Calculated properties

Calculations on a Ge vacancy defect (Vac_Ge) in Ba2 Ge1 in Pnma, No. 62 (growth conditions giving the lowest defect formation energy) with r2SCAN with HSE06 band edges (remark: further charges may be stable) yield a defect formation energy of the +2 charge state for EF at the valence band edge of -0.20 eV, a defect formation energy of the +1 charge state for EF at the valence band edge of 0.10 eV and a defect formation energy of the 0 charge state for EF at the valence band edge of 0.41 eV.